Calculated properties

In₅AlAs₆ (Pm) by HSE06 -> calculated widest gap near the Fermi level 0.710 eV, calculated gap between filled and empty levels 0.710 eV
MgPb₄S₂Se₃ (R3m), (112̄0) facet, slab thickness = 4.2 Å by r²SCAN (remark: doubtful: the cells may differ in a second way, such as a distortion that only some of them made, so their differences needn't come from the stated change) -> calculated band gap 2.4 eV
Sr₃YZn₄ (P4/mmm), (110) facet, slab thickness = 7.9 Å by vdW-DF-C09 (remark: doubtful: it includes the strain energy of another functional's geometry) -> surface energy 1.1 J/m²
Hg₃Zn₂SeTe₄ (Imm2), (010) facet, slab thickness = 4.4 Å by GGA-PBEsol -> electron affinity 3.7 eV
Co₃Pd, slab model of the (0001) surface, around 8 Å in thickness by r²SCAN -> work function 4.9 eV
Y₃GeTe₂ (P3̄m1), neutral Te-on-Ge antisite defect, 24-atom simulation cell by GGA-PBEsol -> density of states within about 0.4 eV of the Fermi level 0.397 states/eV per atom
Mn2IrSi (F-43m), (110) surface, 8.1 Å film by GGA-PBEsol (remark: doubtful) -> calculated band gap 0.0 eV
Mg₃Rh₂Zn₄ (C2/m), (100) facet, slab thickness = 8.3 Å by HSE12s -> calculated band gap 0.0 eV
Cu2ZrS3, Se substituting for S (next to 2 Cu and 2 Zr) in a sheet, 1 in 18 by HSE06 -> electron affinity 4.5 eV
Pt₂CuZn (P4/mmm), substitutional Cd impurity at the Zn site, 1 out of 8 by HSE03 (remark: doubtful: the average over energy may be far from the value at the Fermi level itself, and can even change the other way) -> density of states within about 0.4 eV of the Fermi level 0.312 states/eV per atom
Ta₄ZnGaC₂ (P6̄m2), (112̄0) facet, slab thickness = 7.7 Å by HSE06 -> calculated band gap 0.0 eV
Nb₃W₂Mo₄ (P3̄m1), (101̄0) facet, slab thickness = 7.8 Å by r²SCAN -> mean distance to the nearest neighbour 2.615 Å, distance between the film's outermost nuclei 6.356 Å, shortest distance between two atoms 2.483 Å
GdCrO₄ (I4₁/amd), (110) facet, slab thickness = 10.1 Å by HSE06 (remark: doubtful: it includes the strain energy of another functional's geometry) -> surface energy 0.8 J/m²
CsRhSe₂ (R3m), neutral interstitial Cu, vs. pure elements, 28 atoms/cell by LDA (remark: doubtful: it includes the strain energy of another functional's geometry) -> formation energy 1.5 eV
gamma-Ni₂SiO₄, substitutional Ag impurity at the Si site, 1 out of 4 by HSE06 (remark: doubtful: it includes the strain energy of another functional's geometry) -> substitution energy 11.5 eV
Sc6RhAs2 (P-62m) by GGA-PBEsol -> bulk modulus 91 GPa